Calculated properties

vdW-DF predicts that Cu2CdGeSe3Te (space group Cm) (remark: doubtful: it includes the strain energy of another functional's geometry) has an energy of formation of -0.20 eV per atom.

M06-SX gives MgY2Se4 (space group R-3m) a calculated smallest direct gap of 2.951 eV.